Computed values

compound; symmetry; case; theory; summed spin population Σρ(Co) [electrons]; summed spin population Σρ(Ga) [electrons]; summed spin population Σρ(In) [electrons]; summed spin population Σρ(O) [electrons]; summed spin population Σρ(Zn) [electrons]
GaInO₄Zn; P2/m, #10; Co atom occupying a Ga lattice site, Ga/Zn row ordering, q = -1, S = 3/2, near-Cs symmetry; PBEsol on HSE06 geometries; 2.58; 0.01; 0.00; 0.39; 0.02